With r2SCAN+U, we obtain for CoF7Li4 (P1) a maximum longitudinal piezoelectric constant e33 of 0.75 C/m², a d33,max of 25.6 pC/N, a maximum shear piezoelectric coefficient of 34.9 pC/N, a piezoelectric d coefficient for hydrostatic loading of 12.9 pC/N and a maximum e31,f of 0.69 C/m².

With DFT-PBEsol, we obtain for Rb2S3 (rubidium trisulfide) (Cmc21) a maximum longitudinal piezoelectric constant e33 of 0.10 C/m², a d33,max of 4.4 pC/N, a maximum piezoelectric voltage constant g33 of 63.4 mV m/N, a maximum shear piezoelectric coefficient of 13.2 pC/N, a piezoelectric d coefficient for hydrostatic loading of 2.7 pC/N and a max. k_t² of 0.5 %.

Calculations on ZnAl2GeN4 (Pmn21) with DFT-r2SCAN yield a maximum longitudinal piezoelectric constant e33 of 0.94 C/m², a d33,max of 3.1 pC/N, a maximum piezoelectric voltage constant g33 of 35.0 mV m/N, a maximum shear piezoelectric coefficient of 4.3 pC/N, a piezoelectric d coefficient for hydrostatic loading of 0.0 pC/N and a max. k_t² of 2.5 %.

Calculations on Ca3CdTe4 (P-43m) with DFT-r2SCAN yield a maximum longitudinal piezoelectric constant e33 of 0.21 C/m², a d33,max of 14.4 pC/N, a maximum piezoelectric voltage constant g33 of 212.3 mV m/N, a maximum shear piezoelectric coefficient of 25.0 pC/N, a piezoelectric d coefficient for hydrostatic loading of 0.0 pC/N and a max. k_t² of 1.8 %.

With r2SCAN+rVV10, we obtain for MnSe4Zn3 (P-43m) a maximum longitudinal piezoelectric constant e33 of 0.06 C/m², a d33,max of 1.0 pC/N, a maximum shear piezoelectric coefficient of 1.6 pC/N, a piezoelectric d coefficient for hydrostatic loading of 0.0 pC/N and a maximum e31,f of 0.06 C/m².

Calculations on Fe7Ge5O18 (P1) with r2SCAN+U+rVV10 yield a maximum longitudinal piezoelectric constant e33 of 0.65 C/m², a d33,max of 4.58 pC/N, a maximum shear piezoelectric coefficient of 13.3 pC/N, a piezoelectric d coefficient for hydrostatic loading of 0.8 pC/N and a maximum e31,f of 0.78 C/m².

Calculations on Cu3Sb4Y3 (I-43d) with DFT-r2SCAN yield a maximum longitudinal piezoelectric constant e33 of 0.86 C/m², a d33,max of 8.0 pC/N, a maximum piezoelectric voltage constant g33 of 28.4 mV m/N, a maximum shear piezoelectric coefficient of 13.8 pC/N, a piezoelectric d coefficient for hydrostatic loading of 0.0 pC/N and a max. k_t² of 1.7 %.